Calculated properties

atomic O adsorbed on bare TiN(111), ending in Ti, coverage of 1.08 nm⁻² by RPBE (remark: the slab's magnetism is unchecked) => shortest bond from adsorbate O to surface Ti 1.99 Å
SiMe3(OMe) adsorbed on bare C54-TiSi2(001), associative (non-dissociative) adsorption at 0.64 nm⁻² by r2SCAN+rVV10 (remark: the thin slab distorts; the surface is metastable, as it has a lower form; at best metastable, as a reacted form is lower in r2SCAN+rVV10; a bond of the surface opens) => shortest bond from adsorbate O to surface Ti 2.16 Å, largest-magnitude change in Si-O bond length on adsorption (signed) 0.068 Å, largest-magnitude change in C-O bond length on adsorption (signed) 0.043 Å, largest-magnitude change in Si-C bond length on adsorption (signed) -0.012 Å